According to RPBE on rescaled rev-vdW-DF2 geometries, I in place of one Ir atom 2.2 Å below the Ir(111) surface (remark: the same calculation in rev-vdW-DF2 missed its lab check on pure metals) has an incorporation energy of I in place of Ir (I supplied by gaseous HI minus ½ H2, displaced atom going to crystalline Ir) of 4.42 eV and a seg. energy (ref. like site at depth 4.4 Å, negative favors this site) of -0.50 eV.

According to RPBE//rev-vdW-DF2, H transfer from adsorbed CH3CH2OH to adsorbed acac, giving Hacac* + CH3CH2O*, on Ru(0001) (Hacac: acetylacetone (enol), acac: acetylacetonate) (remark: not checked against measurements) has a reaction energy relative to isolated adsorbed species, without coadsorbate interactions of -0.06 eV.